{"compound": "Si(001)-2×1 with all other surface sites capped by H", "system": "band of the Si-H stretch of SiH bonded to Ge and two Si (one mode per cell) at the reacting site after the step Cl* + H* → HCl(g) (with one atom from each of two neighbouring top atoms that aren't dimerised (SiH-Cl and GeH-H); each site atom also has an outer H), 2.4 nm² surface cell", "method": "r2SCAN+rVV10", "remark": "the product may have lower forms", "mean bond distance of the stretching bonds [angstrom]": 1.492, "longitudinal interatomic force constant (Cartesian IFC) of the bond [eV/Å²]": 16.2}
{"compound": "α-cristobalite SiO2(101) surface with 4.9 NH2/nm²", "system": "band of the antisymmetric C-H stretch of CH3 bonded to N (the higher in wavenumber of 2 such; 2 modes per cell) at the reacting site after the step N-H* + Hf(NEtMe)4 → N-Hf(NEtMe)3* + HNEtMe, 1.6 nm² surface cell", "method": "r2SCAN+rVV10", "remark": "one of several forms of this termination; the product may have lower forms", "mean bond distance of the stretching bonds [angstrom]": 1.095, "longitudinal interatomic force constant (Cartesian IFC) of the bond [eV/Å²]": 29.2, "participation of the named motion in the band [%]": 70}
{"compound": "β-Si3N4(0001) with 6.0 NH2 and 6.0 NH per nm²", "system": "band of the Mo-N stretch of N bonded to Mo and Si (mixed with the twist of NH2 bonded to two Si; Si-N stretch of N bonded to Mo and Si; one mode per cell) at the reacting site before the step N-MoF5* + N2H4 → N-MoF4(NHNH2)* + HF (earlier: MoF6 binds at N-H and loses F as HF; one surface proton had also moved), 1.5 nm² cell", "method": "GGA-PBEsol", "mean bond distance of the stretching bonds [angstrom]": 1.784}
{"compound": "hydroxylated α-Al2O3(0001), with 15.3 bridging OH per nm²", "system": "band of the C-H stretch of CH bonded to two C (the higher in wavenumber of 2 such; one mode per cell) at the reacting site after the step O-H* + Hf(MeCp)2Me(OMe) → O-Hf(MeCp)2(OMe)* + CH4, 1.4 nm² cell", "method": "rev-vdW-DF2", "remark": "the product may have lower forms", "mean bond distance of the stretching bonds [angstrom]": 1.089}